Computed values

DD-r2SCAN run on β-Si3N4 (P63/m), vacancy of N next to a vacancy of Si, on the N site with 3 Si neighbours at a mean 1.73 Å, net spin 3 μB at charge +2 and 2 μB at charge +1 (remark: the same atoms are lower as another defect; the spin is unsure) finished: (2+/+) CTL above the VBM = 1.01 eV, (2+/+) CTL below the CBM = 5.94 eV
binary-encounter-Bethe (BEB) theory on Hartree-Fock orbitals with an ωB97M-V threshold run on gaseous PdCp(NH2), name: amido(cyclopentadienyl)palladium (remark: not checked against measurements; Hartree-Fock's electronic state may differ from DFT's) finished: total EI cross section (8 eV) = 0.0890 Å², total EI cross section (10 eV) = 0.736 Å², total EI cross section (12 eV) = 1.67 Å², total EI cross section (15 eV) = 3.40 Å², total EI cross section (20 eV) = 7.09 Å², total EI cross section (30 eV) = 12.6 Å²
RPBE-D3//r2SCAN+rVV10 run on N2 adsorbed on bare Cu2O(111), coverage 0.81 per nm², intact (remark: distant slab atoms move, so it may depend on the cell's size; the surface is metastable, as it has a lower form) finished: adsorption energy E_ads (negative = exothermic) = -0.57 eV
LAK on r2SCAN geometries run on InGaZnO4 quenched into the amorphous state at 270 K ps⁻¹, Zn atom (bonded to 4 O; 3.53 Å from the defect) at interstitial H (charge -1; as H on metal; nearest metals Ga at 1.6 Å, Ga at 2.0 Å, In at 2.6 Å, Zn at 3.5 Å and Zn at 3.5 Å) (remark: such values missed their lab check; a learned potential made the glass; usually not the lowest form at this charge) finished: C_Q (e²qQ/h) of ⁶⁷Zn = -21.2 MHz
rev-vdW-DF2 run on SiCl3F on Si-terminated RhSi(011) (MnP prototype, axes b < a < c) finished: adsorption-induced change in zero-point energy = 0.02 eV, sum of net atomic Bader charges over the adsorbate = -0.05 e, ΔΦ upon adsorption (1 adsorbate per 1.58 nm²) = 0.03 eV, wavenumber of the stiffest harmonic adsorbate mode = 896 cm-1
r2SCAN + T-matrix and Boltzmann transport run on α-Al2O3 (R-3c, #167), gold on the aluminum site (AuAl), q = +2, defect density 1×10²⁰ cm⁻³, without phonon-carrier scattering, orientational average (remark: this method missed its lab check on dopants that give free carriers; may not be converged in the phonon mesh) finished: lattice thermal conductivity at 300 K with defect scattering from the mass difference only = 27.6 W m-1 K-1
r2SCAN + T-matrix and Boltzmann transport run on AlAs, oxygen at an interstitial site (O_i), charge q = 0, n_def = 1×10²⁰ cm⁻³ (remark: this method missed its lab check; rough, as an atom is too loosely held to be harmonic) finished: average inverse phonon lifetime due to defects at 0.5 THz = 3.1 ns⁻¹, average inverse phonon lifetime due to defects at 1 THz = 0.26 ns⁻¹, average inverse phonon lifetime due to defects at 1.5 THz = 1.7 ns⁻¹, average inverse phonon lifetime due to defects at 2 THz = 36 ns⁻¹, average inverse phonon lifetime due to defects at 3 THz = 49 ns⁻¹, average inverse phonon lifetime due to defects at 4 THz = 47 ns⁻¹
ωB97X-D3(BJ) run on AlH(CH3)2···Si2Cl6 precursor complex on the gas-phase silylation pathway to AlH(SiCl3)(CH3) + SiCl3CH3, in the singlet electronic state finished: entropy difference ΔS vs. free reactants (298 K, 1 bar) = -165.6 J/(mol K), length of the extra aluminum-chlorine bond connecting the two reaction partners = 2.51 Å, MBO of the extra Al–Cl bond between the two reactants = 0.33, Hirshfeld charge of the first reactant fragment = -0.13 e
HSE06 on r2SCAN+rVV10 geometries run on GaN, layered hexagonal, buckling suppressed by constraint, cation-site dopants Zn (25%) and Nb (12.5%), σ = 0, single SQS configuration, Ga30Zn12Nb6N48 (remark: this method missed its lab check) finished: computed band-gap energy (counting any defect levels) = 2.0 eV
r2SCAN run on Sc,Ta:HfO2, orthorhombic Pbcn, 3.12% Sc + 3.12% Ta on cation sites, σ = 0, single SQS configuration, Hf30ScTaO64 (remark: not checked against measurements) finished: energy referenced to the polar Pca21 structure = 13.8 meV per formula unit
r2SCAN with semicore states run on amorphous In-Ga-Zn oxide (In:Ga:Zn = 4:2:3), O atom (bonded to 2 In and 2 Zn at 1.90 to 2.48 Å), defect-free, quenched sample 6 (remark: such values missed their lab check; a learned potential made the glass) finished: ¹⁷O quadrupole coupling constant (C_Q) = 2.28 MHz
scalar-relativistic r2SCAN run on isolated system of one neutral osmium atom and one neutral platinum atom, Pt → Os (at rest), vs. E_lab, classical scattering on the repulsive part of V(r), lowest state found (remark: not checked against measurements) finished: nuclear stopping cross-section εn at an incident energy of 203 eV = 537 eV Å², nuclear stopping cross-section εn at an incident energy of 608 eV = 1110 eV Å², nuclear stopping cross-section εn at an incident energy of 2026 eV = 2260 eV Å², nuclear stopping cross-section εn at an incident energy of 6077 eV = 4000 eV Å²